Calculated properties

LDA gives ScInO₃ (No. 194) an E_f of -2.80 eV/atom.
rigid-ion Morse (force field) gives ordered Sn₀.₅Si₀.₅O₂ (No. 149) (biaxial ε∥ = -3%, (0001) plane) a mean atomic volume of 19.3 A^3/atom.
r2SCAN gives InAl4BN6 (Cm) a lowest photon energy hν with α ≥ 10 μm⁻¹ of 4.169 eV, a reflectance R at λ = 589 nm of 15.11 %, a refractive index at 589 nm of 2.272, an extinction coefficient k at 589 nm of 0.000, a refractive index at 193 nm of 2.637 and an extinction coefficient k at 193 nm of 0.870.
PBEsol predicts that HfPt₂ (No. 139) has a mean atomic volume of 16.8 A^3/atom.
AM05 predicts that Fe₂NiZnC (No. 123) has a calculated energy band gap of 0.00 eV.
PET-OMat-S (machine-learned potential) predicts that Mn₄PdAl₅ (No. 123) has a lowest Γ-point phonon frequency excluding acoustic modes (imaginary reported as negative) of 72.01 cm⁻¹.
r2SCAN+rVV10 gives Ca₂Pd₂TeSeO₁₂ (No. 5) an electron effective mass m* of 2.73 m0.
r2SCAN predicts that InGaO₃ (No. 169) has an electron effective mass m* of 0.33 m0.